Simulation summary

With r2SCAN+rVV10, we obtain for BiS in P-3m1 a ΔEf of -0.3 eV per atom.
Calculations on octalithium silicate in No. 185 with r2SCAN yield a ΔEf of -2.3 eV per atom.